Q: What does optPBE-vdW give for Lu₂Ga [#139] (remark: without LO-TO splitting)?
A: The top optical phonon is 142 cm⁻¹.

Task: estimate the AM05 result for Mg₄MnSe₂Te₃ [#44] (remark: not the ground state).
Answer: largest spin moment on one atom 4.625 μB

Task: estimate the DFT-r2SCAN result for MgBiS₂I [#12].
Answer: volume 26 Å³ per atom

Q: What does HISS+SOC give for BaMg2N2 [P-3m1]?
A: The calculated smallest direct gap is 2.733 eV.

Q: What does DFT-PBEsol give for CaPtPb₂O₆ [#65] (at 7.5 GPa)?
A: The density of states within about 0.2 eV of the Fermi level is 0.203 states/eV per atom.

Q: What does DFT-r2SCAN give for Ti₆PdIn [#200]?
A: The electron-phonon coupling constant λ is 0.431 and the electrons' mean free path at 300 K is 2.653 nm.

Q: What does DFT-HSE06 give for NaLi2BiBr6 [R-3] (+2.25% biaxial strain in the (0001) plane, other dimensions held)?
A: The calculated band gap is 4.2 eV.

Task: estimate the DFT-PBEsol result for Mg₄InGaNb₂N₈ [#6].
Answer: bulk modulus 136 GPa

Q: What does DFT-r2SCAN give for ScAg5Si [P4/mmm]?
A: The density is 7.899 g/cm³, the mean distance to the nearest neighbour is 2.699 Å, the lattice constant a is 4.316 Å, the lattice constant c is 6.910 Å and the mean distance from the Ag site to its first shell of neighbours is 2.829 Å.

Task: estimate the DFT (LDA) result for Al₈CuIr₃ [#89].
Answer: energy of formation -0.5 eV per atom

Task: estimate the DFT-r2SCAN result for Li₃NbS₃Te [#160] (-1% biaxial strain parallel to (0001)).
Answer: strain normal to the (0001) plane 1.070 %

Q: What does DFT-HSE06 give for Ba2SrIn [P4mm]?
A: The bulk modulus is 13 GPa.

Q: What does DFT-r2SCAN give for TlSbF₆ [#166] (+4.5% [11̄00]/[112̄0] shear strain)?
A: The lowest optical phonon at the zone centre (negative if imaginary) is -46.15 cm⁻¹, the mean electronic relative permittivity is 2.369 and the long-wavelength refractive index (mean over directions) is 1.539.

Task: estimate the DFT (LDA) result for Cr2Pt [Fd-3m].
Answer: lowest optical phonon at the zone centre (negative if imaginary) 123.0 cm⁻¹

Q: What does DFT-PBEsol give for MgAl₂Te₄ [#111]?
A: The mean electron mass is 0.23 electron masses.

Q: What does DFT-HSE06 give for MgCu₂SnSSe₃ [#8]?
A: The calculated band gap is 1.1 eV.

Task: estimate the MS0 result for InCl₂Br [#12] (remark: doubtful: it includes the strain energy of another functional's geometry).
Answer: energy of formation -1.1 eV per atom

Task: estimate the PET-MAD-S 1.6 (machine-learned potential) result for MgCu₂SnTe₄ [#82].
Answer: volume 30 Å³ per atom

Q: What does DFT-r2SCAN give for HfTi₃Cu₂ [#99]?
A: The lattice constant a is 3.005 Å, the lattice constant c is 10.64 Å, the density is 7.760 g/cm³ and the mean distance to the nearest neighbour is 2.704 Å.

Q: What does DFT (LDA) give for CuAu₂Zn [#119]?
A: The density of states within about 0.2 eV of the Fermi level is 0.303 states/eV per atom and the mean Fermi velocity is 11.01 10⁵ m/s.

Task: estimate the PET-OMat-S (machine-learned potential) result for Hf₂InGa [#38].
Answer: energy of formation -0.2 eV per atom

Task: estimate the rVV10 result for LiScBr₄ [#10].
Answer: volume 27 Å³ per atom

Q: What does DFT-HSE06 give for In₃GaPSb₃ [#160] (at 1 GPa)?
A: The density of states within about 0.2 eV of the Fermi level is 0.021 states/eV per atom.

Task: estimate the SevenNet-l3i5 (machine-learned potential) result for LaNaOSe [#129] (remark: without LO-TO splitting).
Answer: top optical phonon 463 cm⁻¹

Task: estimate the DFT-HSE06 result for Tl₂PdClBr₃ [#38].
Answer: energy of formation -0.9 eV per atom

Q: What does DD-RSH-CAM give for InGa₂AlAs₄ [#121]?
A: The calculated smallest direct gap is 1.221 eV.

Task: estimate the DFT-HSE06 result for tetragonal AgInSe₂ (+1% biaxial strain parallel to (110)).
Answer: calculated band gap 1.0 eV
As measured, unstrained AgInSe2 (chalcopyrite, I-42d) has a band gap of 1.24 eV (direct).

Q: What does DFT (LDA) give for LaBiAl₂O₆ [#146] (+2% biaxial strain parallel to (0001))?
A: The volume is 11 Å³ per atom.

Q: What does DFT (LDA) give for GaBrI₂ [#12]?
A: The bulk modulus is 10 GPa.

Task: estimate the TM result for Sr3OS2 [P-3m1].
Answer: volume 24 Å³ per atom

Task: estimate the DFT-HSE06 result for RhCo₃Zn₄ [#123] (remark: doubtful: the cell isn't fully relaxed).
Answer: lowest optical phonon at the zone centre (negative if imaginary) 56.55 cm⁻¹

Task: estimate the r²SCANh result for RuGa₂ [#70].
Answer: calculated smallest direct gap 1.548 eV